PdPtSe2 [P-3m1] by PBEsol => lowest optical phonon at the zone centre (negative if imaginary) 56.25 cm⁻¹